Simulation summary

Formula & Space group & System & experiment & Functional & Remark & Result \\
\hline
WSTe & R3m & sheet, 2 layers & - & PBE+D3(BJ) & - & mean distance to the nearest neighbour 2.525 Å; height between the outermost atoms 9.956 Å; mean spacing of the layers 6.548 Å \\
NaAuTe & P6$_3$/mmc & (11-20)-oriented surface, 9.4 Å film & - & MS2 & - & ionization energy 5.36 eV \\
TaNb$_2$WO$_8$ & Cmm2 & (010)-oriented surface, 7.0 Å film & - & GGA-PBEsol & - & density of states within about 0.2 eV of the Fermi level 0.510 states/eV per atom \\
Ga$_2$Te$_3$ & R-3m & (11-20)-oriented surface, 6.1 Å film & bulk Ga2Te3 (F-43m): band gap 1.1 eV (298 K) & GGA-PBEsol & - & calculated band gap 0.00 eV \\
TiMoTe4 & P-6m2 & - & - & rev-vdW-DF2 & - & formation energy -0.40 eV/atom \\
HfZrN$_2$ & C2/m & (010)-oriented surface, 6.5 Å film & - & GGA-PBE & - & surface energy 2.66 J/m2 \\
GeSi$_2$N$_4$ & Pm & neutral missing Ge atom (site 2 of 2), 42-atom cell, from the pure elements & - & r²SCAN & doubtful: it includes the strain energy of another functional's geometry & formation energy 9.21 eV \\
Sc$_2$GaAlN$_4$ & P4/mmm & (110)-oriented surface, 10.8 Å film & - & HSE06 & - & electron affinity 2.86 eV \\
Hg$_3$Zn$_2$SeTe$_4$ & R3m & - & - & r2SCAN+D4 & doubtful: it includes the strain energy of another functional's geometry & formation energy -0.31 eV/atom \\
PtPdSi & P-62m & (10-10)-oriented surface, 22.2 Å film & - & GGA-PBEsol & - & work function 4.96 eV \\
Rh & - & (110)-oriented surface, 6.7 Å film & bulk Rh (Fm-3m): band gap 0 eV (a metal, no gap) & GGA-PBEsol & - & calculated band gap 0.00 eV \\
Fe$_2$CoPt$_3$Ni$_2$ & R3m & - & - & PET-OMat-S (machine-learned potential) & - & elastic constant C44 60.60 GPa; highest zone-centre vibration of the computed cell 272.6 cm⁻¹ \\
orthorhombic NiGe & - & (001)-oriented surface, 11.5 Å film & - & GGA-PBE & doubtful: it includes the strain energy of another functional's geometry & surface energy 1.40 J/m2 \\
WMoSi$_4$ & C2/m & (100)-oriented surface, 7.8 Å film & - & GGA-PBEsol & - & surface energy 2.67 J/m2 \\
CoNi$_2$Si$_6$ & Immm & - & - & r²SCAN & - & density of states within about 0.4 eV of the Fermi level 0.140 states/eV per atom \\
InGa3As2Sb2 & P3m1 & (11-20) surface, 10.7 Å film & - & GGA-PBE & - & ionization energy 4.69 eV \\
PtNi$_2$Al$_3$ & Cmmm & - & - & GGA-PBEsol & - & lattice constant a 4.131 Å; lattice constant b 12.33 Å; lattice constant c 2.995 Å; density 8.564 g/cm³; mean distance to the nearest neighbour 2.504 Å; shortest distance between two atoms 2.489 Å \\
ZrVMnOs & F-43m & - & - & GGA-PBE & - & volume 14.9 Å³/atom \\
Cd$_3$ZnS$_2$Se$_2$ & P3m1 & neutral missing Se atom (next to 4 Cd), 32-atom cell, from the pure elements & - & GGA-PBEsol & - & formation energy 2.38 eV \\
SnGeCSi$_5$ & P1 & neutral missing Si atom (site 4 of 5), 32-atom cell, from the pure elements & - & PET-OMAD-S (machine-learned potential) & - & formation energy 0.78 eV \\
SnGeSe$_2$ & Pmc2$_1$ & - & - & rev-vdW-DF2 & - & lattice constant a 4.025 Å; lattice constant b 4.465 Å; lattice constant c 11.32 Å; density 5.703 g/cm³; mean distance to the nearest neighbour 2.634 Å; mean spacing of the layers 5.659 Å \\
SnO$_2$ & P4$_2$/nmc & (100)-oriented surface, 7.2 Å film & SnO2 (P42/mnm): ionisation energy 7.9 eV & RPBE & - & ionization energy 6.58 eV \\
CoCuAl2 & P4/mmm & - & - & GGA-PBEsol & doubtful: it includes the strain energy of another functional's geometry & formation energy -0.40 eV/atom \\
RbZn$_4$As$_3$ & P4/mmm & neutral As on the Zn site, 32-atom cell, from the pure elements & - & r²SCAN & - & formation energy 2.19 eV \\